Calculated properties

compound	space group	case	method	remark	result
gaseous Rh(OMe)3	-	name: trimethoxorhodium	G0W0@ωB97X-D3(BJ)//ωB97X-D3(BJ)	not checked against measurements	binding energy of occupied level 7 (counted from the highest, with levels of like energy grouped) 15.3 eV; binding energy of occupied level 8 (counted from the highest, with levels of like energy grouped) 15.3 eV; binding energy of occupied level 9 (counted from the highest, with levels of like energy grouped) 15.8 eV; binding energy of occupied level 10 (counted from the highest, with levels of like energy grouped) 15.9 eV; binding energy of occupied level 11 (counted from the highest, with levels of like energy grouped) 16.2 eV; binding energy of occupied level 12 (counted from the highest, with levels of like energy grouped) 22.1 eV
two-Si-coordinated N dangling bond with extra H near the interface of Si3N4 and the polar faces of GaN	-	5.3 Å into the amorphous Si3N4 from interface 1, the Ga face, (0001), of GaN against Si3N4	HISS	one site in one model; a lower structure may be missing; not checked against measurements	binding energy (positive if bound) relative to a free H atom (Fermi level at mid-gap of GaN) 4.35 eV; binding energy (positive if bound) relative to a free H atom (Fermi level at the CBM of GaN) 2.82 eV
Cr diffusion in bulk hcp Ru	-	-	RPBE	the same calculation in r2SCAN missed its lab check	energy of the substitutional Cr above the most stable state of Cr there 0.00 eV; energy of the pair of substitutional Cr and a vacancy on Ru sites above the most stable state of Cr there 2.68 eV
gaseous CoCp(C2Me2)⁻	-	doublet, anion of: (2-butyne)(cyclopentadienyl)cobalt	ωB97X-D3(BJ)	-	zero-point energy 4.584 eV
hexagonal La2O3	P-3m1	F on O's site next to N on O's site, charge -2, at a 6-fold site of O and a 4-fold site of O, C1 symmetry, atom: the defect's F, with 6 La, 5 O and 1 N as neighbours	r²SCAN	-	on-site force constant (stiffest axis, with all other atoms held) 3.59 eV/Å²; on-site force constant (middle axis, with all other atoms held) 2.78 eV/Å²; on-site force constant (softest axis, with all other atoms held) 2.44 eV/Å²
single hafnium atom on the (211) face of tungsten	-	-	GGA-PBEsol	the same calculation in r2SCAN+rVV10 missed its lab check on metal adatoms	adsorption energy from the free atom (negative if bound) -7.719 eV
a Ge vacancy near the interface of pseudomorphic Si0.5Ge0.5 on Si(001)	-	3.5 Å into the Si0.5Ge0.5 from interface 1	HISS	one site in one model; a nearby site is lower; a lower state of another sort isn't counted; the same calculation in HSE06 missed its lab check	transition level above valence band of Si0.5Ge0.5 (0/-1) 0.48 eV
the gas-phase abstraction Cu(iPr-amd) + O → Cu(CH3CH(CH3)NC(CH3)NC(CH3)CH3) + OH	-	iPr-amd: N,N'-diisopropylacetamidinate	r2SCAN-D4//ωB97X-D3(BJ)	the same calculation in ωB97M-V missed its lab check on transition metals' reaction enthalpies	reaction enthalpy at 298 K -143.3 kJ/mol
ordered ZnSe0.25S0.75	P-43m	Ga_Zn defect, an ordered alloy	r²SCAN	this charge state isn't settled	distance from the Ga atom to its nearest neighbour, S (charge +1) 2.30 Å; displacement of the Ga atom from the lattice site (charge +1) 0.03 Å; distance from the Ga atom to its nearest neighbour, S (charge 0) 2.48 Å; displacement of the Ga atom from the lattice site (charge 0) 0.19 Å
gaseous Ni(NH3)	-	name: amminenickel	binary-encounter-Bethe (BEB) theory on G0W0 levels//ωB97X-D3(BJ)	not checked against measurements; a ground state's spin is unsure; spin-contaminated	total electron-impact ionization cross section at 50 eV 9.35 Å²; total electron-impact ionization cross section at 70 eV 9.74 Å²; total electron-impact ionization cross section at 100 eV 9.65 Å²; total electron-impact ionization cross section at 200 eV 8.33 Å²; total electron-impact ionization cross section at 500 eV 5.51 Å²; total electron-impact ionization cross section at 1000 eV 3.56 Å²
bare Ta(110)	-	ordered monolayer of the thiol C11H25NS (R-SH → RS* + ½ H2, R = 11-aminoundecyl), 4.35 molecules per nm², 1 per cell	optB88-vdW on rev-vdW-DF2 geometries	not checked against measurements	reaction energy per molecule (from the uncoated surface and the gas, negative if favourable) -3.99 eV
Ta2N	P-3m1	free-standing 1.78 nm thick (10-10) film, 20 atomic layers, both faces Ta-terminated and cut 0.89 Å above the next Ta layer	r²SCAN	not checked against measurements; magnetic here, unlike the bulk, perhaps spuriously	excess energy over the bulk crystal (0 K, surplus atoms referred to Ta metal) 0.257 eV/atom; excess energy per nominal surface area (0 K, surplus atoms referred to Ta metal) 2.73 J/m²
the reaction SiHF* → SiF* + H* on Ni/Si-terminated NiSi(010) (axes b < a < c)	-	-	optB88-vdW//rev-vdW-DF2	not checked against measurements	reaction energy (each species adsorbed separately) -0.30 eV
H-transfer step from adsorbed CHCCCHO to the Ir(100) surface, CHCCCHO* → CHCCCO* + H*	-	-	harmonic transition-state theory on rev-vdW-DF2	this method missed its lab check on barriers	log10 of the forward rate constant in s⁻¹ (200 °C) 8.5; log10 of the forward rate constant in s⁻¹ (300 °C) 9.4; log10 of the forward rate constant in s⁻¹ (400 °C) 10.1; log10 of the backward rate constant in s⁻¹ (300 °C, per site at unit coverages) 5.8
non-crystalline AlOF	-	ligand transfer F* + SiBr4 → Br* + SiFBr3, which hands Br to a top Al atom (originally bonded to 4 F and 2 O), 1.39 nm² cell	ωB97M-V//r2SCAN+rVV10	not checked against measurements; includes a rearrangement after desorption; one site of one small amorphous model; the starting site has a lower form	desorption energy of the gaseous product -0.11 eV
the reaction Ti(CH3)Cl3* + H* → TiCl3* + CH4* on Si/Ti-terminated C54-TiSi2(131) (axes a < b < c)	-	-	r2SCAN+rVV10//rev-vdW-DF2	the same calculation in rev-vdW-DF2 missed its lab check	activation barrier from the separately adsorbed reactants 0.78 eV